1. CaYIr [F4̄3m, No. 216]: PET-MAD-S 1.6+D3(BJ) (machine-learned potential) atomic volume 25 A^3/atom
2. Cs₂NaLiTeSe [I2₁2₁2₁, No. 24]: DFT-PBEsol atomic volume 34 A^3/atom
3. In₄Al₂AsSb₅ [C2, No. 5]: DFT-PBEsol atomic volume 31 A^3/atom
4. Ba₂MgAu₆Si [R3̄m, No. 166]: DFT-PBEsol atomic volume 24 A^3/atom
5. PdSnS [P2₁3, No. 198]: PET-OMAD-S (machine-learned potential) atomic volume 19 A^3/atom
6. Sr₂ZnPAs [Cmc2₁, No. 36]: DFT-PBEsol atomic volume 25 A^3/atom
7. Zr₄Ag₃ [I4/mmm, No. 139]: DFT-r2SCAN atomic volume 21 A^3/atom
8. BeHg3S2Te2 [Cm]: DFT-PBEsol atomic volume 27 A^3/atom